r²SCAN+rVV10 gives the neutral point defect V_In in AlInSc2N4 [Pmm2] (32-atom supercell) (remark: doubtful: the moment doesn't fit the electron count, so bands are partly filled on this k-mesh) a total spin moment m_s of the cell of 2.778 μ_B and a maximum local spin moment of 0.307 μ_B.
revPBE predicts that pyrite PdSe2(010) (6.3 Å thick film) (remark: doubtful: it includes the strain energy of another functional's geometry) has a surface energy of -0.12 J/m².
r²SCAN+rVV10 gives a freestanding sheet of V2ZrHfS8 (remark: doubtful: it includes the strain energy of another functional's geometry) an enthalpy of mixing from the two-dimensional end members HfVS4 and ZrVS4 of the same structure type of 0.178 meV per atom.
DFT (PBE) gives Sn7AlTe8 [I4/mmm] (widely separated impurity pair) a calculated HOMO-LUMO gap of 0.000 eV.
DFT (PBEsol) gives RuTiO4(110) [I41md] (9.3 Å thick film) a surface energy of 1.34 J/m².
DFT (PBEsol) gives the neutral point defect V_O (site 1 of 3) in GeSi2O6 [C2] (36-atom supercell) an average displacement of first-nearest-neighbor atoms away from the defect site of -0.279 Å and a maximum change in position of a host atom of 0.428 Å.
MACE-MPA-0 (machine-learned potential) predicts that GaAlIn2O6 [Cm] has a compression modulus of 132 GPa.
In the lab, Au (fcc, Fm-3m) shows a mean surface energy of 1.4 J/m² (solid surface tension). DFT (PBE) predicts that Au(001) [Fm-3m] (12.5 Å thick film) has a surface energy of 0.90 J/m².
DFT (PBE) predicts that the (100) surface of TiTaS2 [Imm2] (8.2 Å film) has a workfunction of 3.81 eV.
DFT (PBE) predicts that the neutral point defect H_i in Al2ScN3 [P-3m1] (36-atom supercell) (remark: doubtful: the moment doesn't fit the electron count, so bands are partly filled on this k-mesh) has a calculated largest gap near E_F of 1.400 eV and a calculated HOMO-LUMO gap of 0.000 eV.
PBE0@PBE predicts that ZnMgSSe [P3m1] has a calculated band gap of 3.49 eV.
DFT (PBEsol) predicts that SnVH [P-6m2] has a cell length a of 3.241 Å, a lattice parameter c of 4.070 Å, a D_calc of 7.655 g cm⁻³, an avg. NN distance r_NN of 2.169 Å and a minimum interatomic distance of 1.871 Å.